Calculated properties

When an interstitial Pt atom in ceria (CeO2) (Fm-3m, No. 225) is calculated with r²SCAN, the distance from the Pt atom to its nearest neighbour, O (charge +6) is 2.11 Å, the distance from the Pt atom to its nearest neighbour, O (charge +4) is 2.06 Å and the distance from the Pt atom to its nearest neighbour, O (charge +2) is 2.05 Å.